Calculations on palladium diffusing by the vacancy mechanism in IrSi [#62] (at an Ir lattice site with a paired Ir vacancy, cell axes ordered b < a < c) with RPBE on r2SCAN geometries (remark: the same calculation in r2SCAN missed its lab check; an upper bound) yield a diffusion activation energy at constant vacancy concentration of 2.75 eV.
With HSE06 (partly with r2SCAN force constants) + T-matrix, we obtain for S on O's site in β-Ga2O3 [C2/m] (threefold (two octahedral Ga neighbors) O site, charge +2, S relaxed off the site) (remark: not checked against measurements; the defect's scattering is probably a little low; a charged defect's resonance can depend on the cell's size) a lowest resonant phonon-scattering frequency, sharp or broad, from the scattering phase shifts of 2.8 THz.